[hybrid DFT (HSE06)] zinc-blende Si0.5Ge0.5 (F-43m), antimony at the silicon position next to a silicon vacancy defect (Sb_Si–v_Si), ordered-alloy cell, N↑ − N↓ equivalent to 1 μB with defect charge 0 and 2 μB with defect charge -1 (remark: the same atoms are lower as another defect; the spin is unsure; such energies were too low in their lab check): vertical emission energy if radiative (electron capture at charge 0) = 0.48 eV, vertical photoionization energy (electron release from charge -1) = 0.70 eV, vertical emission energy if radiative (hole capture at charge -1) = 0.39 eV, vertical photoionization energy (hole release from charge 0) = 0.62 eV
[DFT (r2SCAN)] monoclinic HfO2(010) between W(110) electrodes with 5.6 more O per nm², Hf atom (bonded to 6 O at 1.96 to 2.61 Å; 2.8 Å from the defect's centre; 2.8 Å into the monoclinic HfO2(010) from the electrode's outer plane) at an O vacancy (3.9 Å into the monoclinic HfO2(010) from the electrode's outer plane) in a stack (remark: one small model of the interface; includes a wider rearrangement of the stack): Bader charge of Hf (ground state) = 2.55 e, gain of electrons on the atom with a core hole (in the bands within about 1 eV of the Fermi level) = 0.41
[rev-vdW-DF2] CHCCHO* → CHCCO* + H* on Rh(100) (remark: this method missed its lab check): activation barrier from the adsorbed reactant = 0.86 eV, energy of the transition state relative to the gas-phase reactant = -3.20 eV
[RPBE on r²SCAN geometries] hexagonal TaN (P-62m), migration of the zinc interstitial (remark: not checked against measurements): migration barrier (along [001]) = 2.57 eV, migration barrier (in all three dimensions) = 2.73 eV, energy of the true interstitial above the lowest form, where it takes a host atom's site = 1.24 eV, migration barrier as a true interstitial, never resting on a host atom's site = 1.33 eV
[LAK on r²SCAN geometries] amorphous In-Zn mixed oxide with a molar In-to-Zn ratio of 2:1, In atom (bonded to 5 O; 2.71 Å from the defect) at interstitial H (charge -1; as H on metal; nearest metals Zn at 1.6 Å, Zn at 2.4 Å, In at 2.7 Å, In at 3.3 Å and In at 3.4 Å) (remark: such values missed their lab check, which had only other elements; a learned potential made the glass; usually not the lowest form at this charge; the sign means little, as η is near 1): quadrupole coupling C_Q of ¹¹⁵In = 220 MHz
[r²SCAN with HSE06 band edges] zircon (ZrSiO4), phosphorus at the oxygen position (P_O) (remark: this method missed its lab check): highest stable charge = 7 e, lowest stable charge = -1 e
[r²SCAN molecular dynamics] rearranged form of bare β-Si3N4(0001), one impact of a neutral 25 eV Ne atom, incident along the normal, on a line that passes 1.78 Å from N 0.8 Å below the top and 0.46 Å from Si 1.9 Å below the top, slab at 0 K, depths below the host's highest atom, negative above it (remark: one trajectory, not a mean): kinetic energy of the projectile (at 30.4 fs) = 5.20 eV, kinetic energy of the projectile (at 39.2 fs) = 5.57 eV, kinetic energy of the projectile (at 48 fs) = 4.72 eV, kinetic energy of the projectile (at 57.5 fs) = 5.14 eV, kinetic energy of the projectile (at 66.6 fs) = 5.50 eV, kinetic energy of the projectile (at 75.5 fs) = 5.63 eV
[r²SCAN ΔSCF on r²SCAN+rVV10 geometries] adsorbate-free Co (0001) facet, C atom (in C2H5; bonded to 2 H and C, and to 3 Co of the surface; one of 2 alike) of the adsorbed product of the step ZnEt* → Zn* + Et* (earlier: ZnEt2 dissociates at its bond to Et), adsorbed at an areal density of 1.19/nm² (remark: its lab check passed, but had no case like this; the product may have lower forms): core-level C 1s binding energy (from the Fermi level, calibrated to one measured line) = 284.02 eV
[r²SCAN molecular dynamics] fluorinated monoclinic HfO2(001), with 7.6 bridging F per nm², then modified (added HF: 0.9 per nm²), recoil ejection of F from the surface, single recoil event of 8.155 eV, outermost F knocked outward at 0° to the surface normal, 1 F-Hf bond to the substrate, 1.06 nm² supercell at 0 K (remark: the fragment may still share charge with the slab where its flight was stopped): kinetic energy of the F along the normal (at 58.06 fs) = 2.04 eV
[LAK on r²SCAN geometries] amorphous 10:1:1 indium-gallium-zinc oxide, Zn atom (bonded to 4 O and 1 H; to 4 O without the defect; 1.87 Å from the defect) at an O vacancy holding two H (charge +2; as one H on metal and a hydroxyl; the missing O was bonded to 2 Ga and 1 Zn; nearest metals Ga at 1.8 Å, Zn at 1.9 Å, Ga at 2.8 Å, Ga at 3.2 Å and In at 3.5 Å) (remark: such values missed their lab check; a learned potential made the glass): quadrupole coupling C_Q of ⁶⁷Zn = 5.8 MHz
[HISS] an O vacancy with added H and F near the interface of amorphous HfO2 on amorphous InGaZnO4, 5.7 Å into the amorphous HfO2 from interface 1 (remark: one site in one model; one charge is only metastable; the same calculation in HSE06 missed its lab check): transition level above valence band of amorphous InGaZnO4 (+2/0) = 4.29 eV
[r²SCAN+rVV10 on rescaled rev-vdW-DF2 geometries] subsurface interstitial H under the Al-terminated NiAl(100) surface, 1.5 H atoms/nm², most stable site 2.15 to 4.3 Å deep (remark: the same calculation in rev-vdW-DF2 missed its lab check on pure metals; the clean slab may be magnetic): absorption energy (H taken from gaseous ½ H2, negative if exothermic) = 0.75 eV
[DFT (r2SCAN)] InP, silicon at the indium position next to a phosphorus vacancy defect (Si_In–v_P), charge +1, Cs symmetry, local vibrational mode: the 4th highest of 5, in a phonon gap (remark: its lab check passed, but had no case like this): harmonic wavenumber = 191 cm-1, harmonic wavenumber (³⁰Si in place of ²⁸Si at the defect's Si) = 190 cm-1
[r²SCAN+rVV10] initially bare rutile SnO2(110) surface at HBr coverage of 1.6 nm⁻², surface unit cell of 1.29 nm² (remark: sensitive to the slab's thickness): mean Bader charge (added Br bonded to 1 Sn) = -0.54 e, mean Br-Sn bond length (added Br bonded to 1 Sn) = 2.549 Å
[transition-state theory on PBEsol with r²SCAN+rVV10's prefactor] single F adatom on the Re(0001) surface (remark: the same calculation in r2SCAN+rVV10 missed its lab check on barriers): rate per path of hopping in the easiest direction (25 °C) = 1.7e+09 s⁻¹, rate per path of hopping in the easiest direction (100 °C) = 9.8e+09 s⁻¹, rate per path of hopping in the easiest direction (250 °C) = 7.3e+10 s⁻¹, rate per path of hopping in the easiest direction (400 °C) = 2.3e+11 s⁻¹
[PBEsol ΔSCF on r²SCAN+rVV10 geometries] adsorbate-free W (110) facet, Br atom (bonded to 3 W of the surface; one of 2 alike) of reacted Br2 (split into 2 × Br (on W)), adsorbed at an areal density of 0.88/nm² (remark: not checked against measurements; other products may be lower): core-level Br 3d5/2 binding-energy shift (relative to Br bonded to Br in gaseous Br2, after adding the adsorbate-free surface's work function) = -2.66 eV
[DFT (r2SCAN)] AlN, oxygen at the nitrogen position next to sulfur at the nitrogen position (O_N–S_N), charge 0, C1 symmetry, local vibrational mode: the only one, in a phonon gap (remark: its lab check passed, but had no case like this): harmonic wavenumber = 607 cm-1, harmonic wavenumber (¹⁸O in place of ¹⁶O at the defect's O) = 596 cm-1
[transition-state theory on r²SCAN+rVV10] α-cristobalite SiO2(101) with 4.9 single silanols per nm², reaction O-WF5* + H2Se → O-WF4(SeH)* + HF (co-reactant's ligand exchange; following O-H* + WF6 → O-WF5* + HF; the grafted W is bonded to one O of the surface), 1.63 nm² cell (remark: this method missed its lab check on barriers; a higher saddle may lie on the way; the products lie above the transition state): log10 of the rate constant of crossing the barrier in s⁻¹ (from the adsorbed state, 300 °C) = 2.0, log10 of the rate constant of crossing the barrier in s⁻¹ (from the adsorbed state, 400 °C) = 3.0
[HSE06//r²SCAN+rVV10] bare SrO-terminated tetragonal SrTiO3(001) after adsorption of 2.5 HBr per nm², removal of one surface atom as SrBr2(g), surface unit cell of 1.21 nm² (remark: not checked against measurements; an upper bound): removal energy (at the easiest site found, with any ligands taken from the surface) = 3.58 eV
[rev-vdW-DF2 with HSE06 band edges] MgAl2O4 spinel (Fd-3m), interstitial Fe, with the pure elements as reservoirs (remark: a lower state may be missing; not checked against measurements): formation energy with Fermi level in mid gap = 5.18 eV, most stable charge with Fermi level in mid gap = 2 e
[rev-vdW-DF2] Ir_Si in TiSi(210) (Si/Ti-terminated, site depth 5.0 Å), b shortest, a longest axis (b < c < a) (remark: this method missed its lab check on pure metals): substitution energy (Ir taken from solid Ir, Si returned to solid Si) = 0.76 eV
[rev-vdW-DF2] Al(111) (clean surface), ordered monolayer of the phosphonic acid C10H6F17O3P (R-PO(OH)2 → RPO3H* + ½ H2, R = 1H,1H,2H,2H-perfluorodecyl), Γ = 3.63 molecules nm⁻², 1/cell (remark: this kind of calculation missed its lab check; such tilts were far too large): tilt of the tails from the surface normal = 33 degrees
[r²SCAN+rVV10] WSe2 6-layer with stacking sequence AbA/BcB/AbA/CaC/AbA/BcB, bottom-up stacking notation, uppercase anions (remark: not checked against measurements): share of the conduction band minimum on layer 5 from the bottom = 20 %, share of the conduction band minimum on layer 6 from the bottom = 5 %
[PBEsol ΔSCF on r²SCAN+rVV10 geometries] clean Ge(100)-p(2×2) with buckled dimers, C atom (in C2H6N; bonded to 3 H and N; one of 2 alike) of the adsorbed product of the step Hf(NMe2)4 → Hf(NMe2)3* + NMe2*, adsorbed at an areal density of 0.78/nm² (remark: not checked against measurements; the product may have lower forms): core-level C 1s binding-energy shift (relative to C bonded to 3 H and N in gaseous Hf(NMe2)4, a mean over 8 such atoms) = -0.95 eV
[hybrid DFT (HSE06)] O-deficient site (V_O) with added F close to the a-HfO2/a-InGa3Zn2O8 interface, in the amorphous HfO2, 5.8 Å away from interface 1 (remark: one site in one model; a lower structure may be missing; not checked against measurements): binding energy (positive if bound) relative to interstitial F 4.0 Å into the amorphous HfO2 (Fermi level at the VBM of amorphous InGa3Zn2O8) = 1.41 eV, binding energy (positive if bound) relative to interstitial F 4.0 Å into the amorphous HfO2 (Fermi level at mid-gap of amorphous InGa3Zn2O8) = 1.41 eV
[RPBE//r²SCAN+rVV10] (110)-oriented GaP with a clean surface, etch step (*P)2(*PBr)GaBr → the surface without it + GaBr(g) (GaBr leaving; once the site has reacted with 1 Br2), surface unit cell of 1.25 nm² (remark: not checked against measurements; it's only for a move to another site): reaction energy (to the adsorbed products, before desorption) = 1.17 eV
[ωB97M-V/SMD//B3LYP-D4] rupture of the Si–Si bond in Si(SiH3)2F-SiH3 (a cluster representing silicon) on acid hydrolysis with H3O⁺ in aqueous medium, 3 extra explicit H2O, [etchant] = 1 M, associative pathway (remark: this method missed its lab check; the change with temperature is unreliable; probably too high, as the hydronium must stay beside the bond): Gibbs energy barrier at 80 °C (largest rise from the reactants or any minimum reached first) = 178.4 kJ/mol, log10 of the Eyring rate per bond in s⁻¹ (80 °C, 1 mol/L of etchant) = -13.5, Gibbs energy barrier at 160 °C (largest rise from the reactants or any minimum reached first) = 195.7 kJ/mol, log10 of the Eyring rate per bond in s⁻¹ (160 °C, 1 mol/L of etchant) = -10.6
[harmonic transition-state theory on RPBE//rev-vdW-DF2] reaction Ru(chd)(CO)3* → Ru(cyclo[CH2CHCHCHCHCH])(CO)3* + H* on Al-terminated RuAl(100) precovered with 6.2 CH3 per nm², 1.61 nm² cell, chd: 1,3-cyclohexadiene (remark: the barrier may be too high, as the path starts above the reactants' lowest state; may be too fast, as any rise to the separated fragments isn't counted; the reactant is unbound in this method, so this means little): log10 of the forward rate constant in s⁻¹ (200 °C) = -34.1, log10 of the forward rate constant in s⁻¹ (300 °C) = -26.2, log10 of the forward rate constant in s⁻¹ (400 °C) = -20.7
[r²SCAN+rVV10] polar o-phase (Pca21) Hf0.5Zr0.5O2(001) with RuAl(110) top and bottom contacts shorted together, 10 cation planes thick, ordered alloy, CsCl-type RuAl strained to fit the film, abrupt single-domain model, polarization counted from cubic fluorite, at the interface that the polarization points toward (remark: not checked against measurements; the film reconstructed here): areal density of contacts from the film's Zr to the electrode's Ru = 7.6 per nm², shortest length of contacts from the film's Zr to the electrode's Ru = 2.48 Å, mean length of contacts from the film's Zr to the electrode's Ru = 3.02 Å, areal density of contacts from the film's Hf to the electrode's Ru = 7.6 per nm², shortest length of contacts from the film's Hf to the electrode's Ru = 2.59 Å, mean length of contacts from the film's Hf to the electrode's Ru = 3.10 Å
[DFT (r2SCAN)] single oxygen vacancy near the interface between (100)-oriented orthorhombic HfO2 and the amorphous SiO2 beneath it, 5.8 Å into the orthorhombic HfO2 from interface 1, total charge +1, reaction: H in the O vacancy → the vacancy + H on a nearby anion (remark: one path at one site in one model; the end is hardly a minimum; only H's modes are counted, with one too many at the saddle; not checked against measurements): zero-point correction to the forward barrier (with hydrogen) = 0.032 eV, zero-point correction to the forward barrier (with deuterium) = 0.023 eV, zero-point correction to the reverse barrier (with hydrogen) = -0.072 eV, zero-point correction to the reverse barrier (with deuterium) = -0.051 eV, zero-point correction to the reaction energy (with hydrogen) = 0.104 eV, zero-point correction to the reaction energy (with deuterium) = 0.074 eV
[RPBE//rev-vdW-DF2] the reaction SiF2I2* → SiFI2* + F* on Si/Ti-terminated C54-TiSi2(131) (axes a < b < c) (remark: it probably has a faster way to split; only an estimate, as no saddle converged; a reactant or product has no intact minimum): energy of the transition state relative to the gas-phase reactant = 0.06 eV
[HSE06 on r²SCAN+rVV10 geometries] AbbA CbbC-stacked GaSe-type Ga2SeTe bilayer, upper layer Te-Ga-Ga-Se and lower layer Se-Ga-Ga-Te from the bottom, bottom-up stacking notation, uppercase anions (remark: not checked against measurements): calculated band gap = 1.88 eV